solid La(bipy)(hfac)3, hypothetical molecular solid isotypic with the terbium analogue, ordered approximant of a disordered crystal, P-1, Z(primitive) = 4 by rev-vdW-DF2 => calculated density 2.015 g/cc
low-density amorphous structure of InGaZnO$_4$ at 5.53 grams per cubic centimetre, metal with a share of the trapped electrons at an O vacancy holding one H (charge -1; with two electrons trapped on metals) by LAK on r2SCAN geometries (remark: such values missed their lab check, which had only other elements; a learned potential made the glass; some sites may ionize in a larger cell; some sites aren't minima in HSE06; some sites include a lasting rearrangement of the glass; most sites are probably less stable than at charge +1) => average of abs(C_Q) for indium-115 over the 3 sites where it is bound to 4 O and 1 H 275 MHz
reactant adduct in the vapor-phase protolysis step Ru(NH$_2$)$_2$F$_3$ + NH$_3$ → Ru(NH$_2$)$_3$F$_2$ + HF, total electron spin 1/2 by ωB97X-D3(BJ) => entropy change from the isolated reactants at 298 K and 1 bar -136.7 J/(mol K), overall charge on the first reactant's atoms by Hirshfeld (stockholder) partitioning -0.23 e, α minus β electron population on the first reactant's atoms 1.00
monoclinic (P21/c) ZrO2 with Y on 12.5% of the cation sites and W on 6.25% of the cation sites, stress-free, one quasi-random Zr26Y4W2O64 cell by HSE06 on r2SCAN+rVV10 geometries (remark: not checked against measurements) => HOMO offset relative to the polar orthorhombic Pca2_1 phase, with levels aligned at the anions 0.00 eV, conduction band edge relative to that of the polar Pca21 phase, with levels aligned at the anions 0.07 eV
zinc blende AlN with Mg on 8.33% of the cation sites and Ge on 8.33% of the cation sites, stress-free, one quasi-random Al40Mg4Ge4N48 cell by r2SCAN+rVV10 => mean Bader charge on Al atoms 2.49 e, mean Bader charge on Ge atoms 2.04 e, mean Bader charge on Mg atoms 1.69 e, mean Bader charge on N atoms -2.39 e
O vacancy near the interface of amorphous HfO$_2$ on monolayer WSe$_2$, in a-HfO$_2$, 3.2 Å from interface 1, site bonded to 3 Hf, E$_F$ at the monolayer WSe$_2$ VBM, referenced to molecular O$_2$ by r2SCAN+rVV10 (remark: one site in one model; a nearby site is lower; a lower state of another sort isn't counted; the defect moves or rebonds away from this site; a lower structure may be missing; not checked against measurements) => formation energy, charge state +2 3.53 eV
S diffusion along the coincidence interface of Cu(111) with N-terminated WC-type TaN(0001), matched at 4:3 surface cells, rotated by 30°, TaN strained by -0.6% and -0.6% by PBEsol (remark: the same calculation in r2SCAN missed its lab check; an idealized interface) => energy change on segregation from the lowest-energy site in bulk Cu (negative if energetically favourable) -0.15 eV
sapphire (aluminium oxide), defect pair of a carbon-for-oxygen substitution and a germanium-for-aluminum substitution, charge +1, spin 1, about C1 symmetry, nucleus: Ge with 1 C at 1.86 Å and 5 O at 1.86 to 2.03 Å, part of the defect, 1.86 Å from the atom with the most spin by PBEsol on HSE06 geometries => ⁷³Ge NQCC (eQV_zz/h) 67.3 MHz, net unpaired spin inside the atomic Voronoi polyhedron 0.008 electrons
Ge$_4$SeS$_3$ [P-1, triclinic], arsenic in an interstitial position, alloy with an ordered atomic arrangement by DD-RSH-CAM (remark: a lower state may be missing; this method missed its lab check) => charge-state transition level (+/3+) referenced to the VBM 0.34 eV, charge-state transition level (+/3+) under the CBM 1.23 eV, charge-state transition level (-/+) referenced to the VBM 0.42 eV, charge-state transition level (-/+) under the CBM 1.15 eV
ruthenium metal [P6$_3$/mmc, hexagonal], Mg randomly substituted for Ru, defect-to-lattice-site ratio 6.2:100 by r2SCAN on PBEsol geometries => Fermi-level DOS per atom 0.79 states/(eV atom)
freestanding (001)-oriented rutile GeO$_2$ (P42/mnm) film 10 cation layers thick, 2×2 surface unit cell, area 78 Å², H$_2$O adsorbed on both sides, 4 on each by r2SCAN on r2SCAN+rVV10 geometries (remark: not checked against measurements) => ΔE vs. bulk rutile (P42/mnm) + free H$_2$O at 0 K 125.3 meV per cation
m-HfO$_2$(001) (hydroxylated, 7.6 bridging OH per nm²), ordered monolayer of the aminosilane C22H49NSi (O-H* + R-SiMe2(NMe2) → O-SiMe2R* + HNMe2, R = octadecyl), molecules packed at 2.53 per nm², 2 to a cell by rev-vdW-DF2 (remark: this kind of calculation missed its lab check) => height of the monolayer's topmost atom above that of the uncoated surface, excluding hydrogen atoms 13.6 Å
amorphous Zr2Al2O7, one triplet O2 molecule, at one cell's lowest site, centred 1.71 Å from the nearest atom of the undisturbed glass, closest contact O to O 2.21 Å by PBE0-D3(BJ) on r2SCAN+rVV10 geometries (remark: not checked against measurements; a learned potential made the glass; the search can miss sites where the gas takes an electron or reacts; the gas is partly an ion, which semilocal DFT favours; some of the gas's spin passes to the glass) => solution energy (relative to the free gas, negative if bound) 2.14 eV
molybdenum [Im-3m, cubic], ordered alloy formed by replacing 1 out of every 16 Mo atoms with Au, neutral Mo$_{15}$Au supercell, space group Pm-3m, uniaxial tension along [100], transverse stresses relaxed by r2SCAN => d(Mo–Mo) (most elongated Mo–Mo bond, tensile strain ε = 11.2%) 3.662 Å, d(Mo–Mo) (most elongated Mo–Mo bond, tensile strain ε = 12.5%) 3.716 Å, d(Mo–Mo) (most elongated Mo–Mo bond, tensile strain ε = 15%) 3.818 Å
single Sr atom on suspended h-BN monolayer containing one Stone-Wales (5-7-7-5) defect, relaxed adsorption geometry, approach from above, periodic sheet of 72 atoms by HSE06+rVV10 on r2SCAN+rVV10 geometries (remark: the atom heals the defect) => absolute HOMO level on the vacuum scale, atom side -4.22 eV, LUMO level, with the atom-side vacuum level as zero -1.74 eV
fluorinated w-ZnO(10-10) (11.9 F/nm²), ligand transfer F* + PCl3 → Cl* + PFCl2, which hands Cl to a top Zn atom (originally bonded to 4 F and 1 O), 1.34 nm² slab cell by ωB97M-V//r2SCAN+rVV10 (remark: r2SCAN+rVV10 missed its lab check on barriers; a higher saddle may lie on the way; the barrier may be largely the molecule's release from another site; the surface is metastable, as it has a lower form) => activation energy E$_a$, referenced to the adsorbed state 0.65 eV, ΔE$_{TS}$ (relative to the separated reactants) 0.07 eV, E$_a$,rev (from the adsorbed products) 0.73 eV